Q: What does WC give for ordered BeZn2.5Hg1.5Te5 (Pm, No. 6) (remark: doubtful: it includes the strain energy of another functional's geometry)?
A: The enthalpy of mixing ΔH_mix from the R3m end members BeZn4Te5 and BeHg4Te5 is 6.846 meV/atom.

Task: estimate the LC-ωPBE result for BeZnHg3Te5 (Pm, No. 6) (remark: doubtful: it includes the strain energy of another functional's geometry).
Answer: enthalpy of mixing ΔH_mix from the R3m end members BeZn4Te5 and BeHg4Te5 1.989 meV/atom